Calculated properties

We ran HSE on interstitial Na in hafnon (HfSiO4) (remark: a lower state may be missing; the carriers may be the host's own; a further charge may be stable; this method missed its lab check) and found that its only stable charge state q is 1 e.
We ran r2SCAN+rVV10//rev-vdW-DF2 on the surface reaction SiCl3N(CH3)2* → SiCl2N(CH3)2* + Cl* on the Ni-terminated δ-Ni2Si(100) surface (axes b < a < c) (remark: not checked against measurements) and found that its reaction energy with each species adsorbed separately is -1.03 eV.
We ran r²SCAN on Ti segregated at the Σ5 (310)[001] symmetric tilt grain boundary in fcc Rh (one solute atom per 0.91 nm²) (remark: only its sign was checked against measurements) and found that its Δ(2γ_int) per solute atom in the Rice-Wang model, solute at its most stable site on either fracture surface (negative = embrittling) is -0.16 eV and its change in ideal work of separation per area, solute in its most stable free-surface site on either side is -0.03 J m⁻².
When a C atom (bonded to H, 2 C and Ru, and to W of the surface; one of 2 alike) of intact adsorbed Ru(EtCp)2 on uncovered (110) face of tungsten (coverage 0.88 per nm²) is calculated with r2SCAN on r2SCAN+rVV10 geometries (remark: partly dissociated, with a bond stretched by over 18%), the ground-state QTAIM charge of C is -0.31 e, the Bader charge of C with the core hole (hole charge included) is -1.16 e, the screening electrons gained by the adsorbate with the core hole (Bader count, which overstates charge transfer) is 0.80 and the max–min spread in initial-state C 1s chemical shifts among like atoms is 0.26 eV.
When the aqueous cleavage of the Ge-Ge bond of GeH2(GeH3)-GeH3 (a cluster model of germanium) by water (3 further explicit waters, in pure water, direct path with no adduct) is calculated with ωB97M-V/SMD//B3LYP-D4 (remark: this method missed its lab check; the change with temperature is unreliable; rough, as its top isn't a saddle; ωB97M-V's barriers for Ge and SiGe are far above those from measured etch rates), the Gibbs free energy barrier at 80 °C (largest rise from the reactants or any preceding minimum) is 176.6 kJ mol⁻¹, the lg(k/s⁻¹) per bond from Eyring theory in pure H2O at 80 °C is -13.2, the Gibbs free energy barrier at 160 °C (largest rise from the reactants or any preceding minimum) is 187.9 kJ mol⁻¹ and the lg(k/s⁻¹) per bond from Eyring theory in pure H2O at 160 °C is -9.7.
When the gas-phase dissociative ionization e⁻ + Ru(CO)(NH3) → Ru(NH3)⁺ + CO + 2 e⁻ is calculated with r2SCAN-D4//ωB97X-D3(BJ) (remark: not checked against measurements), the reaction threshold energy from thermochemistry at 0 K is 9.02 eV.
When the reaction cyclo[C(CH2)CHCHCHCH]* → cyclo[C(CH2)CCHCHCH]* + H* on Pt(111) is calculated with rev-vdW-DF2 (remark: not checked against measurements), the reaction energy with each species adsorbed separately is 0.83 eV.
We ran ωB97X-D3(BJ) on gaseous Mo(SiH3)F5⁻ (doublet, anion of: pentafluoro(silyl)molybdenum) and found that its largest fluorine–molybdenum–silicon bond angle is 146 °.